- cubic MgTi4O8 (magnesium titanium oxide) (space group F-43m), (0 0 1) surface, 8.4 Å thick layer: HISS (remark: doubtful: it includes the strain energy of another functional's geometry) surface energy 0.68 J/m2
- monoclinic Ca3Ir2Ge4 (calcium iridium germanide) (space group C2/m), (0 1 0) surface, 8.6 Å thick layer: vdW-DF3-opt2 (remark: doubtful: it includes the strain energy of another functional's geometry) surface energy 1.14 J/m2
- monoclinic intermetallic La3PdZn (space group C2/m), (1 1 0) surface, 10.4 Å thick layer: SG4 (remark: doubtful: it includes the strain energy of another functional's geometry) surface energy 1.02 J/m2
- hexagonal Mn2IrN (manganese iridium nitride) (space group P-6m2), (11-20) surface, 9.2 Å thick layer: MACE-MPA-0 (machine-learned potential) surface energy 2.39 J/m2
- orthorhombic intermetallic CaYIr2Ga (space group Imm2), (1 0 0) surface, 10.1 Å thick layer: DFT (PBEsol) surface energy 1.42 J/m2
- tetragonal intermetallic Ag7Cu (space group P4/mmm), (1 1 0) surface, 4.0 Å thick layer: HSE06 hybrid DFT (remark: doubtful: it includes the strain energy of another functional's geometry) surface energy 0.90 J/m2
- IrAu2Zn5 (space group I4/mmm), (100) surface, 4.0 Å film: r2SCAN meta-GGA (remark: doubtful: the cells may differ in a second way, such as a distortion that only some of them made, so their differences needn't come from the stated change) surface energy 1.00 J/m2
- tetragonal intermetallic Ti3FeIr2 (space group P4/mmm), (1 0 1) surface, 8.4 Å thick layer: PET-OMat-S (machine-learned potential) surface energy 2.35 J/m2
- monoclinic intermetallic MoIr4Cu3Al4 (space group C2), (1 0 0) surface, 8.1 Å thick layer: PET-OMat-S (machine-learned potential) surface energy 2.02 J/m2
- tetragonal intermetallic SrRhNiGa2 (space group I-4m2), (1 0 0) surface, 8.2 Å thick layer: vdW-DF3-opt2 (remark: doubtful: it includes the strain energy of another functional's geometry) surface energy 1.26 J/m2
- tetragonal intermetallic Mg5Rh4Pt (space group P4/mmm), (1 1 0) surface, 8.7 Å thick layer: PET-MAD-S 1.6 (machine-learned potential) surface energy 1.73 J/m2
- half-Heusler IrTiAs (space group F-43m), (1 1 0) surface, 8.3 Å thick layer: MACE-MPA-0 (machine-learned potential) surface energy 1.65 J/m2
- monoclinic gold (Au) (space group C2/m), (1 0 0) surface, 8.9 Å thick layer: rMS-RPBEl (remark: doubtful: it includes the strain energy of another functional's geometry) surface energy 0.87 J/m2 [experimental value: Au (Fm-3m): mean surface energy = 1.4 J/m² (solid-vapor)]
- LaYNi4Sn2 (space group P-6m2), (11-20) surface, 4.3 Å film: vdW-DF (remark: doubtful: it includes the strain energy of another functional's geometry) surface energy 1.21 J/m2
- rhombohedral Ta2AlC (tantalum aluminum carbide) (space group R3m), (11-20) surface, 9.2 Å thick layer: MS-B86bl (remark: doubtful: it includes the strain energy of another functional's geometry) surface energy 2.89 J/m2
- rhombohedral intermetallic NiAgAl3 (space group R3m), (11-20) surface, 8.5 Å thick layer: HSE12s (remark: doubtful: it includes the strain energy of another functional's geometry) surface energy 1.13 J/m2
- rhombohedral ordered InTe0.5Se0.5 (space group R-3m), (11-20) surface, 4.2 Å thick layer: HSE06 hybrid DFT (remark: doubtful: it includes the strain energy of another functional's geometry) surface energy 0.23 J/m2
- Ag2In2Sn (space group P4/mbm), (101) surface, 6.1 Å film: DFT (PBEsol) surface energy 0.53 J/m2
- orthorhombic lead hexafluorozirconate (PbZrF6) (space group Cmme), (1 1 0) surface, 6.2 Å thick layer: HSE06 hybrid DFT surface energy 0.24 J/m2
- tetragonal RbK2PtO4 (rubidium potassium platinum oxide) (space group I-4m2), (1 0 0) surface, 9.5 Å thick layer: HSE06 hybrid DFT (remark: doubtful: it includes the strain energy of another functional's geometry) surface energy 0.46 J/m2
- tetragonal BeCd3S4 (beryllium cadmium sulfide) (space group I-42m), (1 0 0) surface, 5.6 Å thick layer: DFT-LDA (remark: doubtful: it includes the strain energy of another functional's geometry) surface energy 1.35 J/m2
- monoclinic PtSeTe (space group P21/m), (0 1 0) surface, 9.8 Å thick layer: DFT-LDA (remark: doubtful: it includes the strain energy of another functional's geometry) surface energy 1.16 J/m2
- monoclinic intermetallic Li8Pb3 (space group C2/m), (1 1 0) surface, 8.1 Å thick layer: HSE06 hybrid DFT (remark: doubtful: it includes the strain energy of another functional's geometry) surface energy 0.83 J/m2
- Cd5SSeTe3 (space group R3m), (11-20) surface, 8.9 Å film: DFT (PBEsol) surface energy 0.25 J/m2
- monoclinic intermetallic TiNb4 (space group C2/m), (1 1 0) surface, 13.0 Å thick layer: DFT (PBEsol) surface energy 2.54 J/m2
- TaNb2Ge6 (space group C222), (001) surface, 6.7 Å film: MACE-MPA-0 (machine-learned potential) surface energy 1.43 J/m2
- monoclinic intermetallic V5Pd (space group C2/m), (0 1 0) surface, 9.1 Å thick layer: r2SCAN meta-GGA surface energy 2.82 J/m2
- tetragonal Fe2CoB2 (iron cobalt boride) (space group P4/mbm), (1 0 1) surface, 5.0 Å thick layer: r2SCAN meta-GGA (remark: doubtful) surface energy 2.99 J/m2
- La2Sc2Sb2P (space group I4/mmm), (100) surface, 9.6 Å film: HSE06 hybrid DFT (remark: doubtful: it includes the strain energy of another functional's geometry) surface energy 0.79 J/m2
- cubic intermetallic RhInBi (space group F-43m), (1 1 0) surface, 11.4 Å thick layer: r2SCAN+SOC surface energy 0.75 J/m2
- rhombohedral Zr3C2 (zirconium carbide) (space group R-3m), (11-20) surface, 6.6 Å thick layer: r2SCAN meta-GGA surface energy 2.65 J/m2
- orthorhombic BaSrGe3 (barium strontium germanide) (space group Cmcm), (0 0 1) surface, 4.2 Å thick layer: rev-vdW-DF2 (remark: doubtful: it includes the strain energy of another functional's geometry) surface energy 0.67 J/m2